Computed values

Compound  Symmetry  Case  Theory  Remark  Result
AlN  -  defect pair of Li at the Al position and Be at the Al position, in its lowest form at each charge  DFT-HSE06  the spin is unsure; not checked against measurements  ΔE_f (q = 0) at a hydrostatic volume change ΔV/V_0 = -1.5% -2 meV; ΔE_f (q = 0) at a hydrostatic volume change ΔV/V_0 = +1.5% -12 meV; ΔE_form (-2% biaxial strain, (001) plane, q = 0) -48 meV; ΔE_form (+2% biaxial strain, (001) plane, q = 0) -89 meV; formation energy at -1% strain under [100] uniaxial stress relative to the unstrained crystal, charge state 0, energetically most favourable orientation -11 meV; formation energy at +1% strain under [100] uniaxial stress relative to the unstrained crystal, charge state 0, energetically most favourable orientation -19 meV
GaP  -  defect pair of a P vacancy and Zn at the Ga position, in its lowest form at each charge  DFT-HSE06  not checked against measurements  ΔE_f (q = 0) at a hydrostatic volume change ΔV/V_0 = -1.5% -76 meV; ΔE_f (q = 0) at a hydrostatic volume change ΔV/V_0 = +1.5% 57 meV; change in defect formation energy at -2% biaxial strain in the (001) plane, most favorable orientation, charge state 0 -253 meV; change in defect formation energy at +2% biaxial strain in the (001) plane, most favorable orientation, charge state 0 8 meV; formation energy at -1% strain under [110] uniaxial stress relative to the unstrained crystal, charge state 0, energetically most favourable orientation -99 meV; formation energy at +1% strain under [110] uniaxial stress relative to the unstrained crystal, charge state 0, energetically most favourable orientation -3 meV
quartz (SiO₂)  P3₂21  defect pair of S at the O position and Hf at the Si position, in its lowest form at each charge  DFT-HSE06  the supercell may bias an open shell's anisotropy; not checked against measurements  variation in defect formation energy with Fermi level at the top of the valence band, charge state +1, isotropic volume change of -1.5% 73 meV; variation in defect formation energy with Fermi level at the top of the valence band, charge state +1, isotropic volume change of +1.5% -59 meV; E_form(ε_biax = -2%) − E_form(ε_biax = 0), (001) plane, q = +1, E_F = E_V 193 meV; E_form(ε_biax = +2%) − E_form(ε_biax = 0), (001) plane, q = +1, E_F = E_V -104 meV; strain-induced shift in formation energy for the lowest-energy defect orientation, uniaxial stress along [100], -1% strain, q = +1, E_F = E_VBM -44 meV; strain-induced shift in formation energy for the lowest-energy defect orientation, uniaxial stress along [100], +1% strain, q = +1, E_F = E_VBM -72 meV
monoclinic HfO2  P21/c  Sn on Hf's site next to Sn on Hf's site, in its lowest form at each charge  DFT-HSE06  not checked against measurements  ΔE_f (q = 0) at a hydrostatic volume change ΔV/V_0 = -1.5% 8 meV; ΔE_f (q = 0) at a hydrostatic volume change ΔV/V_0 = +1.5% -16 meV; ΔE_form (-2% biaxial strain, (001) plane, q = 0) -173 meV; ΔE_form (+2% biaxial strain, (001) plane, q = 0) 100 meV; strain-induced shift in formation energy for charge state q = 0, uniaxial stress along [100], ε = -1% -2 meV; strain-induced shift in formation energy for charge state q = 0, uniaxial stress along [100], ε = +1% 2 meV